Calculated properties

vanadium monoselenide (VSe) in P6_3/mmc, hexagonal, (11-20) face, 5.5 Å film
functional: PBE
remark: not the ground state
density of states within about 0.4 eV of the Fermi level: 0.599 states/eV per atom
spin polarisation near the Fermi level: 22.94 %
largest spin moment on one atom: 2.275 μB

W2MoGe2Si4 in Imm2, As substituting for Si (next to 4 Ge, 1 Mo, 1 Si and 4 W), 1 in 12
functional: LDA
density of states within about 0.4 eV of the Fermi level: 0.199 states/eV per atom

Cd2SnSSe2 in P3m1, trigonal
functional: SCAN
remark: doubtful
density of states within about 0.4 eV of the Fermi level: 0.058 states/eV per atom

NbW3Se8 in Pmm2, orthorhombic, neutral missing Se atom (site 1 of 4), 24-atom cell
functional: r2SCAN+D3(BJ)
density of states within about 0.4 eV of the Fermi level: 0.281 states/eV per atom

BaGe5 in Imma, orthorhombic, substitutional As impurity at the Ge site (site 1 of 3), 10% As
functional: SCAN
density of states within about 0.4 eV of the Fermi level: 0.298 states/eV per atom

Y2Zn17 in R-3m
functional: AM05
density of states within about 0.4 eV of the Fermi level: 0.224 states/eV per atom

HfTiSi4 in P2/c
functional: PBE
density of states within about 0.4 eV of the Fermi level: 0.320 states/eV per atom

TiNbCo6 in P4/mmm, tetragonal
functional: PW91
density of states within about 0.4 eV of the Fermi level: 1.146 states/eV per atom

HfNbN2 in P3m1, trigonal
functional: PBE
remark: doubtful: the average over energy may be far from the value at the Fermi level itself, and can even change the other way
density of states within about 0.4 eV of the Fermi level: 0.348 states/eV per atom

Co4SiGe in Pmc2_1, orthorhombic
functional: PBEsol
density of states within about 0.4 eV of the Fermi level: 1.023 states/eV per atom
spin polarisation near the Fermi level: -9.34 %
largest spin moment on one atom: 0.391 μB

CuAl2SiN4 in P-6m2, hexagonal
functional: PBEsol
density of states within about 0.4 eV of the Fermi level: 0.175 states/eV per atom

Ta2NbN3 in Ima2, orthorhombic
functional: LDA
density of states within about 0.4 eV of the Fermi level: 0.115 states/eV per atom